Computed values

- P-3m1 MgI2(01-11) on I4/mmm Tb2O2Te(101): r2SCAN+rVV10 with HSE06 band edges (remark: 4f levels left out) ΔE_v (MgI2 relative to Tb2O2Te) -1.47 eV, ΔE_c (MgI2 relative to Tb2O2Te) 0.901 eV
- I-42m Cu2WS4(001) on Fd-3m Si(100): r2SCAN+rVV10 with HSE06 band edges ΔE_v (Cu2WS4 relative to Si) -0.663 eV, ΔE_c (Cu2WS4 relative to Si) 0.523 eV